First-principles data

Crystal	Space group	System	Method	Result	measured
ZnHfN2	Pna21	(010) surface, atoms: as cut	r2SCAN+rVV10	semilocal ionisation potential IP = E_vac − EV 4.69 eV; χ (semilocal DFT) 1.79 eV	-
Li3Sb17S27	P1	-	an optimally tuned hybrid (PBE-based)	optimally tuned αSR 25.0 %; spread of the WF selected for tuning 2.21 Å²	-
NiAs-type scandium monotelluride	-	-	GGA-PBEsol	mean atomic volume 25 A^3/atom	-
AlCu3Ca2Ge4	P-4m2	-	r²SCAN	volumetric mass density 5.53 g/cm3; ΔE vs. competing phases 11 meV per atom; energy of cohesion 3.92 eV atom⁻¹; DOS at EF 0.22 per eV per atom	-
(120) ordered Mg0.75Cd0.25Se surface	Pmn21	-	r²SCAN	surface energy σ 0.5 J/m^2	-
monoclinic vanadium dioxide	P21/c	-	r2SCAN+U+rVV10	volumetric mass density 4.68 g/cm3; ΔE vs. competing phases 9 meV per atom	density = 4.65 g/cm³
Ag2ZnGeS4	I-42m	-	r2SCAN+rVV10	elongation of the equilibrium morphology 1.01; equilibrium morphology flatness 1; fractional area of the dominant set of symmetry-equivalent faces on the Wulff polyhedron 25 %; mean surface energy of the equilibrium morphology 0.60 J/m^2; nanoparticle formation energy (size 5 nm) -0.344 eV atom⁻¹; equilibrium crystal shape (ECS) sphericity Ψ 0.96	-
(310) SnBaNa2S4 surface	I-42m	-	r²SCAN	surface energy σ 0.5 J/m^2	-
TaCuO3	R-3c	-	r2SCAN, harmonic	r2SCAN-calculated lowest optical vibrational frequency at Γ (minus sign for imaginary modes) 37 cm⁻¹; largest vibrational wavenumber at the Brillouin-zone centre (r2SCAN, LO shift omitted) 847 cm⁻¹; minimum r2SCAN phonon frequency at cell-doubling zone-boundary points (negative if imaginary) -16 cm⁻¹; r2SCAN imaginary soft-mode frequency (most negative value, 0 if none) -16 cm⁻¹; highest phonon frequency calculated with r2SCAN 847 cm⁻¹	-
YAl7Si16O40(O2)4	P1	-	r2SCAN+rVV10	net magnetization 0.0 μ_B/atom	-
Ti2CaBaO6	P4/mmm	-	HSE06 with spin-orbit coupling where it matters, at 300 K	electron density-of-states effective mass (HSE06) 1.69 m₀	-
C15 Fe2Hf	Fd-3m	-	r²SCAN	average formation energy E_f for a vacancy set 3.19 eV	-
WZr5Ba24O36	P-3	-	HSEsol	volumetric mass density 6.44 g/cm3; ΔE vs. competing phases 62 meV per atom	-
Ti3MnSe6	R-3	-	r2SCAN+rVV10	bulk modulus 54 GPa	-
ordered Ta0.25Nb0.75	Fm-3m	-	r²SCAN	elongation of the equilibrium morphology 1; equilibrium morphology flatness 1; mean surface energy of the equilibrium morphology 2.382 J/m^2; nanoparticle formation energy (size 5 nm) 0.337 eV atom⁻¹; equilibrium crystal shape (ECS) sphericity Ψ 0.96	-
BaCu2Te2	Pnma	-	HSEsol	calculated electronic band gap 1.2 eV	-